First-principles data

Task: estimate the r²SCAN result for the (110) surface of intermetallic Ta₄NiAl (P4/mcc, No. 124) (non-spin-polarized).
Answer: surface energy 2.98 J m⁻²